Computed values

NaBaZrBiO6 in P42/mmc was studied in r2SCAN, where its cell volume per atom equals 14.5 Å^3/atom.

Within rev-vdW-DF2, ordered SnS0.5Se1.5 in P3m1, no. 156 is found to have a cell volume per atom of 26.0 Å^3/atom.